Calculated properties

MEAM (force field) run on CoCu (100) (P4/nmm, no. 129), 7.1 Å thick film finished: surface energy = 1.66 J/m²
HISS+SOC run on CaRhSiN (100) (P4/nmm, no. 129), 3.9 Å thick film (remark: doubtful: it includes the strain energy of another functional's geometry) finished: surface energy = 1.37 J/m²
PBEsol run on Hf₄AuGeN₂ (112̄0) (P6̄m2, no. 187), 4.8 Å thick film finished: surface energy = 1.98 J/m²
HSE06 run on Rh₂Pt (110) (I4/mmm, no. 139), 9.5 Å thick film (remark: doubtful: it includes the strain energy of another functional's geometry) finished: surface energy = 2.49 J/m²
mBEEF run on Mn₃Pt (111) (Pm3̄m, no. 221), 6.2 Å thick film (remark: doubtful: it includes the strain energy of another functional's geometry) finished: surface energy = 1.27 J/m²
r2SCAN+SOC run on Y3AlN (Cmcm), (110) surface, 6.8 Å film (remark: doubtful: it includes the strain energy of another functional's geometry) finished: surface energy = 1.13 J/m²
rSCAN run on CrAs₂ (chromium diarsenide) (Cmc2₁, no. 36), (010)-oriented surface, 17.0 Å thick film (remark: doubtful: it includes the strain energy of another functional's geometry) finished: surface energy = 0.89 J/m²
r2SCAN run on AlGeO₃ (101̄0) (P3̄1m, no. 162), 12.6 Å thick film finished: surface energy = 1.47 J/m²
PET-OMat-S (machine-learned potential) run on Ir3Cu4Al3 (P2/m), (100) surface, 16.9 Å film finished: surface energy = 1.74 J/m²
HSE06 run on NbMo (111) (Fd3̄m, no. 227), 11.1 Å thick film (remark: doubtful: it includes the strain energy of another functional's geometry) finished: surface energy = 3.06 J/m²
r2SCAN+SOC run on Ti2Ir3Sn2 (R3m), (11-20) surface, 11.0 Å film (remark: doubtful: it includes the strain energy of another functional's geometry) finished: surface energy = 1.39 J/m²
PBEsol run on VPd₂NiGe₂ (100) (P2₁/m, no. 11), 12.4 Å thick film finished: surface energy = 1.12 J/m²
HSE06 run on YSc₈ (110) (I4/mmm, no. 139), 13.8 Å thick film (remark: doubtful: it includes the strain energy of another functional's geometry) finished: surface energy = 1.20 J/m²
r2SCAN+D3(BJ)-ATM run on Au₅Zn₂ (001) (C2/c, no. 15), 3.7 Å thick film (remark: doubtful: it includes the strain energy of another functional's geometry) finished: surface energy = 1.15 J/m²
r2SCAN run on Cd₃ZnS₂Se₂ (010) (Amm2, no. 38), 10.5 Å thick film (remark: doubtful: it includes the strain energy of another functional's geometry) finished: surface energy = 0.41 J/m²
BLYP run on Cs₂Ga₃ (101) (I4/mmm, no. 139), 11.6 Å thick film (remark: doubtful: it includes the strain energy of another functional's geometry) finished: surface energy = -0.03 J/m²
r2SCAN+rVV10 run on L21 ScNi₂Al (110), 4.2 Å thick film finished: surface energy = 1.67 J/m²
r2SCAN run on YPdBi₂ (100) (P4/nmm, no. 129), 9.2 Å thick film finished: surface energy = 0.74 J/m²
HSE06 run on Mn₃Ni₂ (001) (P4/mmm, no. 123), 7.6 Å thick film (remark: doubtful: it includes the strain energy of another functional's geometry) finished: surface energy = 3.13 J/m²
r2SCAN run on La3GeN (P4/mbm), (100) surface, 3.5 Å film finished: surface energy = 0.88 J/m²
PBEsol run on YSc2N3 (Cmcm), (100) surface, 11.4 Å film finished: surface energy = 1.61 J/m²
BEEF-vdW run on InGaB₂As₄ (010) (P1, no. 1), 7.4 Å thick film (remark: doubtful: it includes the strain energy of another functional's geometry) finished: surface energy = 0.47 J/m²
PET-OMat-S (machine-learned potential) run on La₃FeAl₃Si₂ (101̄0) (P6̄2m, no. 189), 12.2 Å thick film finished: surface energy = 0.92 J/m²
PET-MAD-S 1.6 (machine-learned potential) run on Sc₃AsSe₂ (010) (C2/m, no. 12), 17.2 Å thick film finished: surface energy = 1.30 J/m²